DFT results

MgF2(110), ligand transfer F* + HBr → Br* + HF, which hands Br to a top Mg atom (originally bonded to 5 F), 1.58 nm^2 surface supercell; r2SCAN+rVV10 (remark: this method missed its lab check on barriers; no saddle was found; the ligand ends on another atom); activation barrier (from the adsorbed state) 1.25 eV
Cu(NH3)4(H2O)³⁺ (aq), square-pyramidal, 2S+1 = 1; B3LYP-D4/C-PCM with no outer waters; shortest bond length from Cu to ammonia 1.916 Å; longest bond length from Cu to ammonia 1.927 Å; bond length from Cu to water 2.306 Å
monoclinic zirconium(IV) oxide, Zr interstitial, spin magnetic moments of 0 and 1 μB in charge states 0 and -1, respectively, metastable in charge state 0; HISS (remark: a lower electronic state was found; the host also self-traps holes; such values missed their lab check); vertical emission energy if radiative (hole capture at charge -1) 4.80 eV
an extra Ti atom in amorphous Hf41Si11N48, relaxed from the largest voids, mean over sites; PBEsol on r2SCAN geometries (remark: the same calculation in r2SCAN missed its lab check; a learned potential made the glass; some hops end in hardly any well; single hops understate the barrier to diffusion); barrier of the easiest single hop 1.21 eV; solution energy at the easiest hop's saddle (against bulk Ti) 0.60 eV
orthorhombic diantimony triselenide (space group Pnma), F-for-Se substitution, Wyckoff 4c, CN = 3 (Sb), d_avg = 2.87 Å, growth conditions minimizing the formation energy, with μ_F − μ_F(element) = -3.35 eV and μ_Se − μ_Se(element) = -0.48 eV; r2SCAN+rVV10 with HSE06 band edges (remark: not checked against measurements); formation energy with Fermi level at valence band top (charge +1) -0.17 eV; formation energy with Fermi level at valence band top (charge 0) 0.96 eV; formation energy with Fermi level at valence band top (charge -1) 1.94 eV; formation energy with Fermi level in mid gap 0.53 eV
amorphous In-Ga-Zn oxide (In:Ga:Zn = 1:1:4), Zn atom (bonded to 3 O and 1 H; to 4 O without the defect; 1.67 Å from the defect) at an O vacancy holding two H (charge 0; as two H on metals; the missing O was bonded to 2 In and 2 Zn; nearest metals In at 2.0 Å, Zn at 2.1 Å, Zn at 2.2 Å, In at 2.9 Å and Ga at 3.1 Å); r²SCAN (remark: not checked against measurements; a learned potential made the glass; with the core hole its sign may differ); initial-state Zn 1s binding-energy shift (relative to its element's mean in the defect-free film) 0.68 eV; initial-state Zn 1s binding-energy shift (relative to the same atom without the defect) 0.72 eV
diamond(111), with one H on each top C atom, after replacing 18.3 H per nm² by F, 0.88 nm^2 surface supercell; r2SCAN+rVV10 (remark: this method missed its lab check on level shifts); highest occupied level of the slab's upper half (relative to vacuum) -8.11 eV
vacuum-separated ZrO2 (100) slab containing 6 cation planes and constructed from the non-centrosymmetric orthorhombic structure (space group Pca2_1), c is the polar axis, 1×2 cell, bare, 1 Ca substituting Zr plus 1 missing O per 51 Å² cell, in the film's middle layers; r2SCAN on r2SCAN+rVV10 geometries (remark: not checked against measurements; the doped film is only metastable; includes a rearrangement of a face); solution energy (taking up rock-salt CaO and giving off monoclinic ZrO2) 1.084 eV per Ca; magnitude of the change on doping in the vacuum-level step 0.39 eV